Calculated properties

Compound	Symmetry	System	Functional	Remark	Binding energy (BE) of one additional K atom [eV]
Cd4ZnO5	R3m	interstitial K	r²SCAN	may include the filling of a band, with the framework broken	1.12